DFT results

We ran optB88-vdW//r2SCAN+rVV10 on the reaction O-H* + HfCp(NMe2)3 → O-Hf(C5H5)(NMe2)2* + HNMe2 (HfCp(NMe2)3 = (cyclopentadienyl)tris(dimethylamido)hafnium) at a full inhibitor layer of acetic acid (bound by AcOH + OH* → C2H3O2* + H2O; 6.7 per nm²), less one molecule per cell, on a-HfO2 slab with 6.7 surface OH per nm² (1.19 nm² periodic slab model) (remark: not checked against measurements; a surface atom is drawn up, over an unknown barrier; from a constrained structure, not a true saddle; one patch of a glass that a learned potential made; the inhibitors move aside, over an unknown barrier; the top may be a constrained point on the way into the layer) and found that its TS energy relative to separated reactants is 0.99 eV and its change in transition-state energy due to the inhibitor (inhibited − uninhibited, most favorable site on each) is 2.72 eV.